DFT results

crystal & space group & system & lab value & functional & remark & calculated smallest direct gap [eV] \\
\hline
InAlN$_{2}$ & No. 156 & uniaxially strained by +3% along [0001] & Al0.5In0.5N (alloy, wurtzite, P63mc): optical gap 2.56 eV (film, sputtered on sapphire, degenerate n-type 10^20-10^21 cm-3, Burstein-Moss shifted) & DFT-PBEsol & doubtful: the gap is so narrow that the bands may be crossed or inverted & 0.100 \\
MoSe$_{2}$ & - & 2D form & - & DFT-PBE & - & 1.582 \\
HfTiS$_{4}$ & No. 164 & biaxially strained by +2% in the (0001) plane & - & rev-vdW-DF2 & - & 0.296 \\
tetragonal PbTiO$_{3}$ & - & - & - & RPBE & - & 2.175 \\